Computed values

The reaction O-Zr(NEtMe)3* + H2 → O-ZrH(NEtMe)2* + HNEtMe (co-reactant's ligand exchange; following O-H* + Zr(NEtMe)4 → O-Zr(NEtMe)3* + HNEtMe; the grafted Zr is bonded to one O and one OH of the surface) on α-cristobalite SiO2(101) with a single-silanol density of 4.9 nm⁻² (lateral cell size 1.63 nm²) was studied in r2SCAN+rVV10, where its zero-point energy correction to the activation barrier from the adsorbed state equals 0.08 eV, its ZPE(TS) − ZPE(separated reactants) equals 0.12 eV, its ZPE contribution to the adsorption energy of the intact reactant equals 0.05 eV and its reaction zero-point energy change ΔZPE (infinitely separated reactants to infinitely separated products) equals 0.17 eV. Within r2SCAN+rVV10, the etch step (*Ge)2(*GeH)Ge(SH) + HF(g) + HF(g) → (*Ge)(*GeH)GeF(SH) + *GeH + HF(g) (HF breaking the Ge-Ge back bond, with a second HF as the proton's relay) on Ge(100)-(2×1), with one SH and one H on each dimer, and every SH on the same side of the row (at a site where one Ge atom starts bonded to S at 2.26, Ge at 2.45, Ge at 2.46, Ge at 2.50 Å, 1.28 nm² cell) is found to have a zero-point correction to the activation barrier from the adsorbed state of -0.16 eV, a zero-point vibrational energy correction to the TS energy, with separated reactants as the zero of energy of -0.04 eV, a zero-point correction to the joint adsorption energy of both molecules before they react of 0.13 eV and a zero-point correction to ΔE_r, non-interacting reactants to non-interacting products of 0.00 eV.